| compound | case | functional | remark | Δ‡H at 298 K (singlet PES, referenced to separated reactants) [kJ/mol] |
|---|---|---|---|---|
| gas-phase reaction of Ru(CH2CHCH2)2(cod) with SiH4 giving Ru(CH2CHCH2)(SiH3)(cod) and CH3CHCH2 | cod: 1,5-cyclooctadiene | r2SCAN-D4//ωB97X-D3(BJ) | not checked against measurements; part of the path wasn't followed, so the barrier may be higher | 75.6 |